Computed values

The Sr_Nb defect in 2H-NbS2 (No. 194) (1 out of 8) was studied in MACE-MPA-0 (machine-learned potential) (remark: doubtful: it includes the strain energy of another functional's geometry), where its substitution energy E_sub equals 2.31 eV.

Within r²SCAN, the neutral Ga_i defect in CaAu6Ga2 (No. 162) (27-atom supercell, referenced to the pure elements) is found to have an E_f of 0.24 eV.

the Pb3CdSeTe3 (010) surface (No. 8) (film thickness 6.6 Å) was studied in HISS, where its VBM depth below vacuum equals 5.20 eV.

A neutral Al vacancy (next to 5 Al, 5 Cu and 2 Ir) in MoIr4Cu3Al4 (C2) (36-atom cell, from the pure elements) was studied in GGA-PBEsol, where its E_f equals 1.81 eV.